Calculated properties

Compound, Symmetry, Case, Theory, Remark, Result
monoclinic hafnium(IV) oxide, P2₁/c, "point defect Ta_Hf, charge -1, spin 1, about C1 symmetry, nucleus: O with 3 Hf at 2.12 to 2.24 Å and 1 Ta at 2.21 Å, 2.21 Å from the atom with the most spin", HSE06 hybrid DFT, -, ¹⁷O Fermi contact term 0.95 MHz; anisotropic ¹⁷O hyperfine coupling constant b (A∥ = a + 2b) -2.65 MHz; ¹⁷O quadrupolar coupling constant C_Q -0.98 MHz; η_EFG 0.56; atomic spin population (Voronoi partitioning) 0.072 electrons; p-orbital spin population in the atom's PAW sphere 0.010 electrons
quartz (silicon(IV) oxide), P3₂21, "v_Si-v_O, charge +1, spin 1/2, about C1 symmetry, nucleus: O with 2 Si at 1.58 to 1.62 Å, 2.39 Å from the atom with the most spin", PBEsol on HSE06 geometries, this charge is never the stable one, ¹⁷O Fermi contact term -6.65 MHz; anisotropic ¹⁷O hyperfine coupling constant b (A∥ = a + 2b) -10.6 MHz; ¹⁷O quadrupolar coupling constant C_Q -4.46 MHz; atomic spin population (Voronoi partitioning) 0.061 electrons
α-aluminum(III) oxide, -, "Oᵢ-Oᵢ, charge +2, spin 1, about C1 symmetry, nucleus: O with 1 O at 1.31 Å and 1 Al at 1.79 Å, part of the defect, 3.4 Å from the atom with the most spin", r2SCAN on HSE06 geometries, in a test radical the isotropic part was over 25% off the all-electron value, ¹⁷O Fermi contact term -33.4 MHz; anisotropic ¹⁷O hyperfine coupling constant b (A∥ = a + 2b) -45.0 MHz
ordered Hf₀.₅Zr₀.₅O₂, Pc, "v_O-Al_Hf, polar orthorhombic phase, Hf and Zr in alternate (001) planes, charge +2, spin 1/2, on the O site with 2 Hf and 2 Zr at a mean 2.19 Å, about C1 symmetry, nucleus: O with 1 Al at 1.96 Å, 1 Hf at 2.05 Å and 1 Zr at 2.19 Å, 2.39 Å from the atom with the most spin", PBEsol on HSE06 geometries, -, ¹⁷O Fermi contact term -26.6 MHz; anisotropic ¹⁷O hyperfine coupling constant b (A∥ = a + 2b) -36.4 MHz; ¹⁷O quadrupolar coupling constant C_Q -2.91 MHz; atomic spin population (Voronoi partitioning) 0.234 electrons
m-zirconium(IV) oxide, -, "v_Zr-v_O, charge -1, spin 1/2, on the O site with 3 Zr at a mean 2.09 Å, about C1 symmetry, nucleus: O with 3 Zr at 2.06 to 2.17 Å, 2.6 Å from the atom with the most spin", DD-PBE0 on HSE06 geometries, this charge is never the stable one, ¹⁷O Fermi contact term -11.1 MHz; anisotropic ¹⁷O hyperfine coupling constant b (A∥ = a + 2b) -8.13 MHz; ¹⁷O quadrupolar coupling constant C_Q 0.97 MHz; atomic spin population (Voronoi partitioning) 0.045 electrons